We ran MACE-MPA-0 (machine-learned potential) on Li2TaNbO6 (space group No. 146) (R3 order with 40% unlike pairs) and found that its relative energy vs. the R3 ordering with 70% heteroatomic pairs is 108.8 meV/atom.